Computed values

We ran r2SCAN+rVV10 on RbKNiH6 (space group P3m1) and found that its mean Bader atomic volume of rubidium is 27.4 Å^3, its mean Bader atomic volume of potassium is 21.7 Å^3, its mean Bader atomic volume of nickel is 11.8 Å^3 and its mean Bader atomic volume of hydrogen is 10.3 Å^3.
We ran r2SCAN+rVV10 on Cs3HIBr (space group P21/m) and found that its electron effective mass m_n* (density of states) is 0.73 m0, its N_c at 300 K is 1.6e+19 cm^-3, its splitting between the lowest and second-lowest conduction bands is 0.11 eV, its hole mass is 5.6 m0, its m*_DOS,h is 12 m0 and its effective valence band density of states (300 K) is 1e+21 cm^-3.
We ran r2SCAN on CaFeGe2 (space group P21/m) and found that its d_NN(Fe–Ge) is 2.34 Å and its d_NN(Ca–Ge) is 3.07 Å.
When Ca4AsI5 (space group C2/m) is calculated with r2SCAN+rVV10 shifted to the HSE06 gap, the direct absorption onset at α = 1 μm⁻¹ is 2.79 eV, the calculated excess of the optical onset over the energy gap is 0.07 eV, the direct absorption onset at α = 10 μm⁻¹ is 3.53 eV, the absorption coefficient at 589 nm from direct transitions is 0.00 per μm and the maximum theoretical PV efficiency for a 0.5-micrometer-thick absorber (direct absorption only) is 6.7 %.
We ran r2SCAN+rVV10 on C17H19ClN2O (space group P-1) and found that its splitting of the top two valence bands is 0.10 eV.
We ran r2SCAN+U+rVV10 on Rb2WCl4F2 (space group C2/m) and found that its d_NN(W–F) is 1.94 Å, its d_NN(W–Cl) is 2.41 Å and its d_NN(Rb–F) is 2.84 Å.
We ran r2SCAN on SrRh3Zn2 (space group P6/mmm) and found that its d_NN(Rh–Zn) is 2.54 Å and its d_NN(Sr–Zn) is 3.18 Å.
When Hf3Fe2Ni (space group P4/mmm) is calculated with r2SCAN, the B_0 is 154 GPa.